DFT results

zinc selenide (ZnSe), -1% (001) biaxial strain by PET-OMat-S+D3(BJ) (machine-learned potential) → energy difference ΔE with respect to the unstrained lattice 1.072 meV per atom, ⟨σ∥⟩ (tension positive) -0.768 GPa
platinum (Pt), -1.2% (001) biaxial strain by GFN1-xTB (tight binding) → energy difference ΔE with respect to the unstrained lattice 0.893 meV per atom, ⟨σ∥⟩ (tension positive) -0.762 GPa